trigonal Sn2Nb2S7Se (space group P3m1, #156), neutral S on the Sn site (site 2 of 2), 36-atom cell by BEEF-vdW -> density of states within about 0.4 eV of the Fermi level 0.346 states/eV per atom
tetragonal Pd5ZrCa4(110) surface (space group P4/mmm, #123), 9.7 Å film by HSE06 -> computed band gap 0.0 eV
monoclinic WCoYNaO6 (space group P2_1, #4), neutral Y on the Na site, 40-atom cell by HISS -> net spin moment of the cell 10 μB, largest spin moment on one atom 2.695 μB
tetragonal Pt6RhMn (space group I4/mmm, #139), Rh-site Ni, 1 in 4 by PBEsol -> density of states within about 0.4 eV of the Fermi level 1.153 states/eV per atom, spin polarisation near the Fermi level -0.86 %, net spin moment of the cell 1.181 μB, largest spin moment on one atom 3.850 μB
triclinic Sc6Y6ON11 (space group P-1, #2), close pair by mBEEF (remark: doubtful: it includes the strain energy of another functional's geometry) -> interaction energy of the pair (negative for attraction) 0.274 eV
Zr3FeSi3 (space group C2/m), Mn substituting for Fe, 1 in 6 by r2SCAN -> substitution energy 0.2 eV
TiTaCo2Al4 (space group Pmm2) by optB86b-vdW -> density of states within about 0.4 eV of the Fermi level 0.538 states/eV per atom
tetragonal Ru3NbTaTi(110) surface (space group P4mm, #99), 8.6 Å film by PBEsol (remark: doubtful) -> density of states within about 0.2 eV of the Fermi level 0.876 states/eV per atom